DFT-PBEsol run on Li2CaPbO4 in I-42m finished: calculated Eg^dir = 1.687 eV